formula, symmetry, case, theory, remark, electron affinity (EA) [eV]
FGaS, -, "gallium-site tin (SnGa) in a sheet, 1 in every 12 substituted", BLYP, doubtful, 5.68
AgBi2FS3, P2_1/m, "(010) surface, 7.9 Å thick layer", PBEsol, -, 4.16
ordered Ga0.6Al0.4P, Imm2, "(010) surface, 9.6 Å thick layer", HSE06, -, 4.38
ordered Mg0.25Hg0.5Zn0.25Te, R3m, "(11-20) surface, 9.0 Å thick layer", PBEsol, -, 4.01